Simulation summary

| crystal | space group | case | functional | remark | result |
|---|---|---|---|---|---|
| bixbyite diindium trioxide | No. 206 | C–Ti complex (C_O–Ti_In) | DFT-r2SCAN | the host may rearrange around C_O–Ti_In(+5); C_O–Ti_In(+5) may not be converged | (5+/2+) thermodynamic transition level above the valence band edge 1.13 eV |
| cubic Sc2O3 | Ia-3 | Sc vacancy, site 8a at 0 0 0 | r2SCAN with HSE06 band edges | - | (2-/3-) thermodynamic transition level above the valence band edge 1.71 eV; (2-/3-) thermodynamic transition level below the conduction band edge 3.99 eV |
| m-zirconium(IV) oxide | - | N–Ti complex (N_O–Ti_Zr) | PBE0 | N_O–Ti_Zr(+7) may not be converged; N_O–Ti_Zr(+5) may not be converged | (7+/5+) thermodynamic transition level above the valence band edge 0.70 eV |
| monoclinic gallium sesquioxide | - | Be–Ca complex (Be_Ga–Ca_Ga) | PBE0 | the host may rearrange around Be_Ga–Ca_Ga(+1) | (+/0) thermodynamic transition level above the valence band edge 0.94 eV |
| tetragonal Ta2RuPtSn2 | No. 122 | Sn monovacancy | DD-RSH-CAM | - | (-/2-) thermodynamic transition level above the valence band edge 0.81 eV; (-/2-) thermodynamic transition level below the conduction band edge 0.46 eV; (2-/3-) thermodynamic transition level above the valence band edge 1.09 eV; (2-/3-) thermodynamic transition level below the conduction band edge 0.17 eV; (3-/4-) thermodynamic transition level above the valence band edge 1.22 eV; (3-/4-) thermodynamic transition level below the conduction band edge 0.04 eV |
| HfSiO4 | I41/amd | Al on Si's site next to Si on Hf's site | DFT-HSE06 | Al_Si–Si_Hf(+1) can rearrange into a lower defect; Al_Si–Si_Hf can rearrange into a lower defect; the host may rearrange around Al_Si–Si_Hf(+1); the host may rearrange around Al_Si–Si_Hf(+2) | (2+/+) thermodynamic transition level above the valence band edge 0.21 eV; (2+/+) thermodynamic transition level below the conduction band edge 7.03 eV |
| monoclinic Cu2HgIn2S5 | No. 8 | Fe on the Cu site, Wyckoff position 2a (0, 0, 0) | r2SCAN with HSE06 band edges | further charges may be stable | (2+/+) thermodynamic transition level above the valence band edge 0.04 eV; (2+/+) thermodynamic transition level below the conduction band edge 0.71 eV |
| Cu2AlBS4 | I-4 | Si on B's site | DFT-HSE06 | - | (+/-) thermodynamic transition level above the valence band edge 2.39 eV; (+/-) thermodynamic transition level below the conduction band edge 0.61 eV |
| Al2Mo3O12 | Pbcn | Nb on Mo's site, site 8d at 0.15 0.1 0.38 | DFT-HSE06 | - | (0/-) thermodynamic transition level above the valence band edge 1.33 eV; (0/-) thermodynamic transition level below the conduction band edge 3.95 eV |
| alpha-tellurium(IV) oxide | - | Al on the Te site | r2SCAN with HSE06 band edges | further charges may be stable | (-/3-) thermodynamic transition level above the valence band edge 3.68 eV; (-/3-) thermodynamic transition level below the conduction band edge 0.47 eV |
| In3AlN4 | Cm | interstitial H | DD-RSH-CAM | - | (+/0) thermodynamic transition level above the valence band edge 1.52 eV; (+/0) thermodynamic transition level below the conduction band edge 0.01 eV |
| triclinic Al17O21N3 | No. 1 | C on the N site, Wyckoff position 1a (0.48, 0.24, 0.51) | DFT-HSE06 | - | (3+/2+) thermodynamic transition level above the valence band edge 0.25 eV; (3+/2+) thermodynamic transition level below the conduction band edge 5.62 eV; (2+/+) thermodynamic transition level above the valence band edge 1.17 eV; (2+/+) thermodynamic transition level below the conduction band edge 4.70 eV; (+/0) thermodynamic transition level above the valence band edge 1.46 eV; (+/0) thermodynamic transition level below the conduction band edge 4.41 eV |
| monoclinic titanium trisulphide | No. 11 | Ti monovacancy | r2SCAN+rVV10 with HSE06 band edges | - | (-/2-) thermodynamic transition level above the valence band edge 0.72 eV; (-/2-) thermodynamic transition level below the conduction band edge 0.37 eV |
| monoclinic NaErO2 | No. 15 | Zr on the Er site, on the 4e position, fractional coordinates 0, 0.31, 0.25 | DD-RSH-CAM | further charges may be stable; 4f levels left out | (+/0) thermodynamic transition level above the valence band edge 6.63 eV; (+/0) thermodynamic transition level below the conduction band edge 0.92 eV; (0/-) thermodynamic transition level above the valence band edge 7.06 eV; (0/-) thermodynamic transition level below the conduction band edge 0.49 eV; (-/2-) thermodynamic transition level above the valence band edge 7.51 eV; (-/2-) thermodynamic transition level below the conduction band edge 0.05 eV |
| monoclinic CdZn2Te3 | No. 9 | In on the Cd site | DFT-HSE06 | further charges may be stable | (+/-) thermodynamic transition level above the valence band edge 1.88 eV; (+/-) thermodynamic transition level below the conduction band edge 0.13 eV |
| Ag3NbS4 | P-43m | S vacancy | DFT-HSE06 | - | (0/-) thermodynamic transition level above the valence band edge 2.46 eV; (0/-) thermodynamic transition level below the conduction band edge 0.10 eV |
| MgCd3Te4 | P-43m | Nd on Cd's site | DFT-HSE06 | 4f levels left out | (+/0) thermodynamic transition level above the valence band edge 1.98 eV; (+/0) thermodynamic transition level below the conduction band edge 0.02 eV |
| norsethite barium magnesium carbonate | No. 167 | Ba monovacancy | r2SCAN with HSE06 band edges | further charges may be stable | (-/2-) thermodynamic transition level above the valence band edge 2.13 eV; (-/2-) thermodynamic transition level below the conduction band edge 4.15 eV |
| InGeSe | R-3m | I on Se's site | r2SCAN+rVV10 with HSE06 band edges | - | (+/0) thermodynamic transition level above the valence band edge 0.74 eV; (+/0) thermodynamic transition level below the conduction band edge 0.01 eV |
| Cd8Te7Se | F-43m | Se on Cd's site, site 16e at 0.13 0.13 0.13 | DD-RSH-CAM | further charges may be stable | (2+/+) thermodynamic transition level above the valence band edge 0.28 eV; (2+/+) thermodynamic transition level below the conduction band edge 1.50 eV; (+/0) thermodynamic transition level above the valence band edge 0.47 eV; (+/0) thermodynamic transition level below the conduction band edge 1.32 eV |
| trigonal ordered CuIn0.5Ga0.5O2 | No. 164 | In on the Cu site | r2SCAN with HSE06 band edges | further charges may be stable | (2+/+) thermodynamic transition level above the valence band edge 0.66 eV; (2+/+) thermodynamic transition level below the conduction band edge 1.21 eV; (+/0) thermodynamic transition level above the valence band edge 1.24 eV; (+/0) thermodynamic transition level below the conduction band edge 0.63 eV |
| magnesium monoxide | - | B–Ti complex (B_Mg–Ti_Mg) | DFT-r2SCAN | B_Mg–Ti_Mg can rearrange into a lower defect | (3+/2+) thermodynamic transition level above the valence band edge 2.56 eV; (2+/+) thermodynamic transition level above the valence band edge 4.14 eV; (+/0) thermodynamic transition level above the valence band edge 4.79 eV; (0/-) thermodynamic transition level above the valence band edge 4.74 eV |
| α-germanium(II) telluride | No. 160 | C interstitial | r2SCAN+rVV10 with HSE06 band edges | - | (0/-) thermodynamic transition level above the valence band edge 0.00 eV; (0/-) thermodynamic transition level below the conduction band edge 0.72 eV; (-/2-) thermodynamic transition level above the valence band edge 0.00 eV; (-/2-) thermodynamic transition level below the conduction band edge 0.72 eV |
| tetragonal BeZnGe2As4 | No. 82 | Fe on the Zn site | r2SCAN with HSE06 band edges | - | (+/0) thermodynamic transition level above the valence band edge 0.06 eV; (+/0) thermodynamic transition level below the conduction band edge 1.25 eV; (0/-) thermodynamic transition level above the valence band edge 0.79 eV; (0/-) thermodynamic transition level below the conduction band edge 0.52 eV |